Relaxed structures from a DFT study of the gas-phase oxidative addition Pt(CH2CHCH2)2 + HCl → PtH(CH2CHCH2)2Cl

They can include metastable forms and fragments. Learned potentials proposed many of the starting structures.

A free molecule (6 C, 1 Cl, 11 H and 1 Pt atoms, singlet), relaxed in ωB97X-D3(BJ):
19
pbc="F F F"
Pt -0.444 0.054 -0.437
C 0.374 -1.791 -1.422
H -0.027 -2.754 -1.096
H 0.262 -1.553 -2.481
C 1.338 -1.146 -0.634
H 1.635 -1.597 0.319
C 1.631 0.245 -0.878
H 1.752 0.587 -1.909
H 2.276 0.759 -0.158
C -0.61 -0.232 1.914
H 0.099 -0.829 2.496
H -1.65 -0.566 1.897
C -0.259 1.059 1.538
H 0.761 1.401 1.754
C -1.034 1.819 0.584
H -0.617 2.776 0.259
H -2.126 1.784 0.643
Cl -2.711 -0.621 -0.504
H -0.649 0.606 -1.885
